First-principles data

crystal, space group, case, theory, remark, result
Mg2TaN3, -, "(100) film, about 10 Å thick ({11-20} on the underlying hexagonal axes)", DFT (PBEsol), -, electron affinity 2.08 eV
NbRu3 (0001), "P63/mmc, No. 194", thickness t = 8.7 Å, HSEsol, "doubtful: the k-mesh, or the interpolation on it, may be too coarse", work function 4.54 eV
Ni7RhAl8, I4/mmm, close pair, DFT (PBEsol), doubtful, interaction energy of the pair (negative for attraction) -0.018 eV
MnHg3Se4, "P-43m, No. 215", "Cu_Mn, 1 out of 4", DFT (r2SCAN), -, density of states within about 0.4 eV of the Fermi level 0.209 states/eV per atom; spin polarisation near the Fermi level 54.23 %; net spin moment of the cell 14 μB; largest spin moment on one atom 4.321 μB
TaMo4S10, "Cm, No. 8", -, rev-vdW-DF2, doubtful: it includes the strain energy of another functional's geometry, formation energy -1.14 eV per atom
Ti8Co2PdSb4, C2, "Hf substituting for Ti, 1 in 16", PET-OMat-S (machine-learned potential), -, substitution energy 0.15 eV
RhAgTe4 (100), "P2/m, No. 10", thickness t = 15.4 Å, DFT (r2SCAN), doubtful, work function 5.18 eV
Cr2AsPS8, "Cm, No. 8", -, DFT (r2SCAN), doubtful, electron effective mass 0.59 electron masses
Ag2HgSiS3Se, Cm, -, hybrid DFT (HSE06), -, formation energy -0.40 eV per atom
Ac3O4I, "P4/mmm, No. 123", "Te_I, 1 out of 4", DFT-LDA, "doubtful: the moment doesn't fit the electron count, so bands are partly filled on this k-mesh", net spin moment of the cell 0.800 μB; largest spin moment on one atom 0.192 μB
CrAl7, "Fm-3m, No. 225", "V_Cr (q = 0), Al-rich environment, 32 atoms per supercell", DFT (r2SCAN), -, formation energy 0.42 eV
RbMgMnCl6, "C2, No. 5", -, SevenNet-0 (machine-learned potential), doubtful, volume 29.1 Å³ per atom
Mg2Hf2ZnCd3, "Fmmm, No. 69", -, DFT (r2SCAN), -, density of states within about 0.4 eV of the Fermi level 0.395 states/eV per atom; energy of mixing from MgHfZn2 and MgHfCd2 in the P4/mmm structure 23.73 meV/atom
MgSnFeF6, "C2, No. 5", -, PBEsol+DMFT, -, largest lasting moment of a d shell in the paramagnet 3.919 μB; largest instantaneous moment of a d shell 3.929 μB
CsK4H5, C2/m, -, hybrid DFT (HSE06), -, lattice constant a 13.67 Å; lattice constant b 4.106 Å; lattice constant c 10.15 Å; density 1.966 g/cm³; mean distance to the nearest neighbour 2.805 Å; β of the conventional cell 119.3 °
Ir3B2 (010), "Fdd2, No. 43", thickness t = 6.0 Å, DFT (r2SCAN), -, surface energy 2.83 J/m²
In5Ga2P4As3, "Cm, No. 8", "V_As (q = 0) (site 3 of 3), supercell size: 42 atoms", mBEEF, "doubtful: the moment doesn't fit the electron count, so bands are partly filled on this k-mesh", net spin moment of the cell 0.873 μB; largest spin moment on one atom 0.110 μB
AgCuGa4, P4/mmm, "Mg substituting for Ag, 1 in 4", DFT-LDA, -, density of states within about 0.4 eV of the Fermi level 0.312 states/eV per atom
Ag2SnTiS4, "Pmn21, No. 31", -, hybrid DFT (HSE06), -, theoretical smallest direct gap 1.861 eV
MoFe2Pt3 (101), "P4/mmm, No. 123", thickness t = 10.5 Å, DFT (r2SCAN), -, mean distance to the nearest neighbour 2.588 Å; distance between the film's outermost nuclei 9.653 Å; shortest distance between two atoms 2.444 Å
BaCaMgAu2, "I-4m2, No. 119", "V_Au (q = 0), supercell size: 25 atoms", DFT-LDA, -, density of states within about 0.4 eV of the Fermi level 0.631 states/eV per atom
Sc4Pd2AgIn, R-3m, "(10-10) surface, 6.8 Å film", rev-vdW-DF2, doubtful: it includes the strain energy of another functional's geometry, surface energy 1.41 J/m²
FrK2Ag2AuBi2, "C2/m, No. 12", -, DFT (r2SCAN), -, shear modulus (Hill average) 10.50 GPa; Young's modulus (Hill average) 26.65 GPa; energy of mixing from FrK2Au3Bi2 and FrK2Ag3Bi2 in the R-3m structure -6.335 meV/atom; Poisson's ratio (Hill average) 0.269; longitudinal speed of sound in a polycrystal 2.200 km/s; transverse speed of sound in a polycrystal 1.236 km/s
CaYRhGa (010), "Amm2, No. 38", thickness t = 8.1 Å, hybrid DFT (HSE06), -, theoretical band gap 0.00 eV